Calculated properties

Compound, Space group, System, Method, Remark, Result
nickel monosilicide, Pnma, Si_Ni, r2SCAN, -, "ΔV_rel, 96-site supercell 6.0 Å³; Bader charge on the Si antisite 0.16 e"
gas-phase reaction MoO2Cl2(NMe3) → MoO2Cl2 + NMe3, -, -, r²SCAN-D4//PBE0-D3(BJ), this method missed its lab check, reaction enthalpy for bond cleavage at 298 K 82.1 kJ/mol